First-principles data

near-interfacial V_O defect with one F atom added, a-SiO<sub>2</sub> on a-InGaZnO<sub>4</sub>, model #2, in the amorphous InGaZnO<sub>4</sub>, 2.1 Å away from interface 2 by HSE06 hybrid DFT (remark: one site in one model; a lower structure may be missing; not checked against measurements) => E<sub>bind</sub> (> 0 if bound) relative to interstitial F 7.0 Å into amorphous InGaZnO<sub>4</sub>, E<sub>F</sub> at VBM (a-InGaZnO<sub>4</sub>) 1.10 eV